Simulation summary

1. Ag2HgSnTeS3 (Cm), interstitial H: a hydrogen-like model (on r²SCAN+rVV10's band mass) (remark: a hydrogen-like estimate) defect's deepest level, from the nearer band edge 0.01 eV, defect's donor level, below the conduction-band bottom 0.01 eV
2. Li3Pd3Tl2(11-20) surface (R3m, #160), slab: large: DFT (r2SCAN) adsorption energy of O by r2SCAN -0.48 eV, adsorption energy of CO by r2SCAN -1.31 eV, adsorption energy of O less that of CO by r2SCAN 0.834 eV
3. NiRuGa2 (P4/mmm), (211) surface, no spin: DFT (r2SCAN) work function 4.60 eV
4. CaCu4P2 (R-3m, #166): DFT (r2SCAN) shear modulus 36 GPa, Young's modulus 96 GPa
5. MgGaF5 (C2221): DFT (r2SCAN) bulk modulus 89 GPa
6. Ba3In3Al2(010) surface (Cmcm, #63): DFT (r2SCAN) adsorption energy of whole CH4 in r2SCAN -0.11 eV
7. Y2MgNi2(110) surface (P4/mbm, #127), spin-restricted: DFT (r2SCAN) surface energy 1.25 J/m²
8. Gd3CdAlS7 (P6_3, #173): DFT (r2SCAN) formation energy -1.84 eV per atom
9. Ta2Nb2Ru (R-3m, #166): DFT (r2SCAN) net magnetic moment 0.00 μB per atom
10. MnCoAl5 (P4/mmm): DFT (r2SCAN) elongation of the equilibrium shape 1, flatness of the equilibrium shape 1.11, share of the equilibrium shape on its main form of face 41 %, mean surface energy of the equilibrium shape 1.454 J/m², formation energy of a 5 nm particle -0.109 eV per atom, sphericity of the equilibrium shape 0.96
11. Nb2OsB2 (P4/mnc): DFT (PBEsol) volume 11.8 Å³ per atom
12. monoclinic ZrO2 (P21/c): DFT (r2SCAN) depth of the self-trapped electron's level 0.67 eV, electron self-trapping energy 0.10 eV, self-trapping energy of an electron on a metal or metalloid 0.10 eV
13. BaZnIn3 (I4mm, #107): DFT (r2SCAN) formation energy -0.48 eV per atom
14. DyFe2SiC (Cmcm), (112) surface, slab: large: learned potential, on a structure that it relaxed and DFT didn't adsorption energy of H by a learned potential, on a structure that it relaxed and DFT didn't -0.99 eV
15. ordered Hf0.875Zr0.125O2 (P1, #1): r²SCAN0 density 9.66 g/cm³, energy above competing phases 0 meV/atom
16. Ba2TiSe4 (P2_1/m, #11): HSEsol theoretical band gap 2.64 eV